Task: estimate the DFT-r2SCAN result for CdSe (P63mc) (wurtzite structure, in shear on (10-10) along [-12-10], other stresses relaxed).
Answer: shear modulus (at small strain) 14.3 GPa